Calculated properties

r²SCAN, for the best-conducting or the mean polarisation gives Nb3InN4 (space group Pm-3m, No. 221) (remark: above a zero of ε1 at 2.94 eV that is too damped to count) an energy ħω_pl of the lowest plasma resonance (highest-conductivity or mean polarisation) of 14.33 eV.
r²SCAN, for the best-conducting or the mean polarisation gives Fe5Ni3 (space group Cmmm) an energy ħω_pl of the lowest plasma resonance (highest-conductivity or mean polarisation) of 6.91 eV.
r²SCAN, for the best-conducting or the mean polarisation gives Ru3Si7 (space group Im-3m, No. 229) (remark: above a zero of ε1 at 1.91 eV that is too damped to count) an energy ħω_pl of the lowest plasma resonance (highest-conductivity or mean polarisation) of 21.04 eV.
r²SCAN, for the best-conducting or the mean polarisation gives CoGa4Al (space group I4/mcm) (remark: above a zero of ε1 at 0.57 eV that is too damped to count) an energy ħω_pl of the lowest plasma resonance (highest-conductivity or mean polarisation) of 15.63 eV.
r²SCAN, for the best-conducting or the mean polarisation predicts that Ni3Pr4C5 (space group C2/m, No. 12) (remark: above a zero of ε1 at 3.28 eV that is too damped to count) has an energy ħω_pl of the lowest plasma resonance (highest-conductivity or mean polarisation) of 13.85 eV.
r²SCAN+rVV10, for the best-conducting or the mean polarisation predicts that Bi2Ca (space group C2/m, No. 12) has an energy ħω_pl of the lowest plasma resonance (highest-conductivity or mean polarisation) of 13.31 eV.
r²SCAN, for the best-conducting or the mean polarisation gives PrSbTe (space group P4/nmm, No. 129) (wavelength: 633, thickness: 10) (remark: above a zero of ε1 at 1.98 eV that is too damped to count) an energy ħω_pl of the lowest plasma resonance (highest-conductivity or mean polarisation) of 15.21 eV.
PBEsol, for the best-conducting or the mean polarisation gives Y3Zr2N4 (space group P-3m1) (wavelength: 633, thickness: 10) (remark: above a zero of ε1 at 0.33 eV that is too damped to count) an energy ħω_pl of the lowest plasma resonance (highest-conductivity or mean polarisation) of 13.49 eV.
r²SCAN, for the best-conducting or the mean polarisation predicts that RhNi4La (space group Cmmm, No. 65) has an energy ħω_pl of the lowest plasma resonance (highest-conductivity or mean polarisation) of 8.59 eV.
r²SCAN, for the best-conducting or the mean polarisation gives Ga2Sb2Te5 (space group P-3m1) (remark: above a zero of ε1 at 0.63 eV that is too damped to count) an energy ħω_pl of the lowest plasma resonance (highest-conductivity or mean polarisation) of 16.40 eV.
r²SCAN+rVV10, for the best-conducting or the mean polarisation predicts that PbGe3 (space group P-4m2, No. 115) (remark: above a zero of ε1 at 0.32 eV that is too damped to count) has an energy ħω_pl of the lowest plasma resonance (highest-conductivity or mean polarisation) of 14.75 eV.
PBEsol, for the best-conducting or the mean polarisation gives Al7Au3Ho (space group R-3c, No. 167) (wavelength: 633, thickness: 10) (remark: above a zero of ε1 at 0.69 eV that is too damped to count) an energy ħω_pl of the lowest plasma resonance (highest-conductivity or mean polarisation) of 15.09 eV.
r²SCAN, for the best-conducting or the mean polarisation predicts that Er2Rh12Ge7 (space group P-6) (remark: above a zero of ε1 at 0.43 eV that is too damped to count) has an energy ħω_pl of the lowest plasma resonance (highest-conductivity or mean polarisation) of 18.35 eV.
r²SCAN+rVV10, for the best-conducting or the mean polarisation gives InPdCa (space group P-62m, No. 189) an energy ħω_pl of the lowest plasma resonance (highest-conductivity or mean polarisation) of 10.44 eV.
r²SCAN, for the best-conducting or the mean polarisation predicts that Zr5Al4 (space group P63/mcm) (remark: above a zero of ε1 at 1.30 eV that is too damped to count) has an energy ħω_pl of the lowest plasma resonance (highest-conductivity or mean polarisation) of 16.07 eV.
r²SCAN, for the best-conducting or the mean polarisation gives Zn7Mo (space group Fm-3m, No. 225) (remark: above a zero of ε1 at 1.38 eV that is too damped to count) an energy ħω_pl of the lowest plasma resonance (highest-conductivity or mean polarisation) of 13.54 eV.